Calculations on monoclinic Y3Sc2S7 in C2/m, No. 12 with r²SCAN yield a CIE L* of 50, a CIELAB red-green coordinate a* of -2, a color parameter b* of -9 and a chroma C* of 9. With r²SCAN, we obtain for Sr2In17 in R-3m a 5s orbital population per In atom (occupied states) of 1.2, an occupied In 5s band centre relative to EF of -5.12 eV, a 5p orbital population per In atom (occupied states) of 1.9 and an occupied In 5p band centre relative to EF of -3.03 eV. With r²SCAN, we obtain for monoclinic Ta2WMo6 in C2/m, No. 12 a nearest-neighbour spacing d(Mo–Mo) of 2.73 Å, a nearest-neighbour Ta–Mo distance of 2.74 Å and a nearest-neighbour W–Mo distance of 2.74 Å. With r²SCAN, we obtain for tetragonal SrAg2Ge2 in I4/mmm, No. 139 an interband imaginary permittivity ε″ at 0.5 eV of 23, an interband imaginary permittivity ε″ at 0.75 eV of 20, an interband imaginary permittivity ε″ at 1 eV of 15, an interband imaginary permittivity ε″ at 1.25 eV of 10, an interband imaginary permittivity ε″ at 1.5 eV of 8.1 and an interband imaginary permittivity ε″ at 2 eV of 7.5. With r2SCAN+rVV10, we obtain for rhombohedral Sr2AsI in R-3m, No. 166 a me* in the ab plane of 0.42 m_0 and an electron effective mass me* along the c direction of 0.43 m_0. With r²SCAN, we obtain for Sr3Ga2TaO9 in P-3m1 a net magnetic moment μ of 0.00 μB/atom. With r²SCAN, we obtain for the 151Eu Mössbauer spectrum of EuAu2Si2 in I4/mmm a europium isomer shift referenced to EuF3 of -9.4 mm/s, a Eu quadrupole coupling constant of 0.45 mm/s, an EFG Vzz (Eu) of 0.36 ×10²¹ V/m² and a (Vxx − Vyy)/Vzz at the Eu site of 0.28. Calculations on triclinic SnC5ONH4SCl in P-1, No. 2 with r2SCAN+rVV10 yield a Bader volume averaged over N sites of 9.4 Å3, a Bader volume averaged over H sites of 6.0 Å3, a Bader volume averaged over Sn sites of 27.4 Å3, a Bader volume averaged over C sites of 10.3 Å3, a Bader volume averaged over O sites of 14.7 Å3 and a Bader volume averaged over S sites of 26.9 Å3.